{"compound": "In2BP3O12(10-12) slab", "space_group": "P63/m, no. 176", "system": "terminated by O (out of InO), with a half layer of O, a half layer of O, a half layer of O, a half layer of O, P, P, In (out of InO) and 2 O beneath, from the bulk band edges", "method": "HSE06", "conduction band minimum below the vacuum level [eV]": 4.49}
{"compound": "Ba8ZrTi7O24", "space_group": "I4mm", "system": "(110) surface, ending in half a plane of O over Ba4ZrTi3O4, from the bulk band edges", "method": "HSE06", "conduction band minimum below the vacuum level [eV]": 3.63}
{"compound": "SrY2O4", "space_group": "Fd-3m", "system": "interstitial Sr, in the growth that favours it most", "method": "r²SCAN with HSE06 band edges", "remark": "further charges may be stable", "formation energy in the +2 charge state with the Fermi level at the valence band maximum [eV]": -5.68}
{"compound": "manganese(II) metavanadate(110) slab", "space_group": "C2/c, no. 15", "system": "terminated by O (out of VO), with V (out of VO) and 2 O beneath, from the bulk band edges", "method": "r²SCAN+U", "conduction band minimum below the vacuum level [eV]": 5.84}
{"compound": "Mg7NiO8(100) slab", "space_group": "P4/mmm, no. 123", "system": "Mg3NiO4-terminated, with Mg4O4 beneath, from the bulk band edges", "method": "r²SCAN+U", "conduction band minimum below the vacuum level [eV]": 1.16}
{"compound": "Tm6UO12", "space_group": "R-3, no. 148", "system": "thulium-on-uranium antisite", "method": "r²SCAN with HSE06 band edges", "remark": "further charges may be stable", "emission linewidth at 300 K for electron capture by the -2 charge state [eV]": 0.60}
{"compound": "LaRu2Al2B(101) slab", "space_group": "P4/mmm, no. 123", "system": "terminated by a half layer of RuB, with Al beneath", "method": "r2SCAN", "outward relaxation of surface Ru atoms relative to the slab center [Å]": -0.21, "outward relaxation of surface B atoms relative to the slab center [Å]": -0.07}
{"compound": "rhombohedral chromium sesquiselenide(11-26) slab", "system": "terminated by 3 Se, with Cr beneath", "method": "r2SCAN", "workfunction [eV]": 5.32}
{"compound": "Ca2MnHfO6(10-1) slab", "space_group": "P21/c, no. 14", "system": "O-terminated, with O and O beneath", "method": "r²SCAN+U", "magnetic moment within the atomic spheres of the uppermost Mn atoms [Bohr magnetons]": 2.43}
{"compound": "AgCuCdSiSe4", "space_group": "I-4, no. 82", "system": "small electron polaron", "method": "r2SCAN", "remark": "no self-trapped carrier was found", "energy gain of the trapped state over the delocalized state [eV]": 0.00}
{"compound": "monoclinic zirconium(IV) oxide", "system": "chlorine substitutional on oxygen next to hydrogen at an interstitial site", "method": "PBE0", "Eb ((Cl_O–H_i) (q = +2) formed from Cl_O (q = +1) + H_i (q = +1), isolated defects minus complex) [eV]": 0.06, "Eb ((Cl_O–H_i) (q = 0) formed from Cl_O (q = +1) + H_i (q = -1), isolated defects minus complex) [eV]": 0.44, "Eb ((Cl_O–H_i) (q = -1) formed from Cl_O (q = 0) + H_i (q = -1), isolated defects minus complex) [eV]": 0.37}
{"compound": "Ti2Ni2GaSb", "space_group": "I-42d, no. 122", "system": "tellurium substitutional on antimony, in the growth that favours it most", "method": "r²SCAN with HSE06 band edges", "remark": "further charges may be stable", "formation energy for EF in the middle of the band gap [eV]": -0.01}